reaction Ir(MeCp)(chd)* → Ir(chd)* + (MeCp)* on Ir(211) precovered with 7.7 O per nm², 1.82 nm² cell, chd: 1,3-cyclohexadiene
functional: rev-vdW-DF2
Ir-C bond length in the transition state (breaking bond): 2.35 Å
rigid-slab imaginary frequency at the first-order saddle point, given as a positive number: 15 cm-1
net Bader charge on the adsorbate in the activated complex: 0.50 e
ZPE correction to Ea,fwd: -0.01 eV